Computed values

Task: estimate the r²SCAN+rVV10 result for a free-standing (111) film of 5 cation layers cut from non-polar orthorhombic (Pbcn) ZrO2 (indexed on a 5.0 × 5.6 × 5.2 Å cell, with 2 H2O taken up on each face per 48 Å² cell) (remark: not checked against measurements; the Pbcn crystal isn't quite a minimum; it may have no barrier to the lower form; only metastable).
Answer: surface stress along the cell's 7.22 Å edge (positive if tensile) 1.20 N/m, surface stress perpendicular to the cell's 7.22 Å edge (positive if tensile) 0.07 N/m and magnitude of the shear surface stress along the cell's 7.22 Å edge 0.57 N/m